Computed values

Formula, Space group, Theory, Remark, Mixing energy relative to Ti and Ni in the P63/mmc structure [meV per atom]
NiTi3, "P6_3/mmc, No. 194", MACE-MPA-0 (machine-learned potential), doubtful: the cell and its end members may not have kept one structure, -85.80